According to r2SCAN+U, Fe3BO3F3 [P6_3/m] has a distance to the next valence band of its spin of 0.00 eV.